single Ag adatom at an A step (with a square microfacet) of Rh(111)
functional: PBEsol
first-neighbour Rh distance at the step foot: 2.72 Å
Bader net atomic charge at the bottom of the step: 0.08 e
absolute value of the Hirshfeld magnetic moment at the step's foot: 0.00 Bohr magnetons